First-principles data

orthorhombic Gd-Mg-Cu compound Gd4Mg2Cu3 in Cmmm was studied in DFT-r2SCAN, where its net magnetization equals 0.00 μ_B/atom.

Ag2ZnIn2S5 in Cm was studied in DFT-r2SCAN, where its net magnetization equals 0.00 μ_B/atom.

orthorhombic BaYb2NiO5 (barium ytterbium nickel oxide) in Immm was studied in r2SCAN+U, where its net magnetization equals 0.00 μ_B/atom.

Within DFT-r2SCAN, CaCu(CO3)2 in P-1 is found to have a net magnetization of 0.10 μ_B/atom.

Within DFT-r2SCAN, tetragonal Co3MnFeSe4 (cobalt manganese iron selenide) in P-42m is found to have a net magnetization of 0.67 μ_B/atom.

Within DFT-r2SCAN, orthorhombic Ca-Ni-Al compound Ca6NiAl2 in Immm is found to have a net magnetization of 0.04 μ_B/atom.

cubic CsTl3Cl4 (cesium thallium chloride) in Im-3m was studied in r2SCAN+rVV10, where its net magnetization equals 0.00 μ_B/atom.

PClF2 in Pnma was studied in r2SCAN+D4, where its net magnetization equals 0.00 μ_B/atom.

chalcopyrite CdSiSb2 was studied in r2SCAN+rVV10, where its net magnetization equals 0.00 μ_B/atom.

Within DFT-r2SCAN, cubic Fe7O12 (iron oxide) in Im-3 (remark: the magnetic order is undecided) is found to have a net magnetization of 0.00 μ_B/atom.

Within r2SCAN+rVV10, orthorhombic SnIrS (tin iridium sulfide) in Pca21 is found to have a net magnetization of 0.00 μ_B/atom.

tetragonal Cs4VSiP4 in P42/m was studied in DFT-r2SCAN (remark: the magnetic order is undecided), where its net magnetization equals 0.10 μ_B/atom.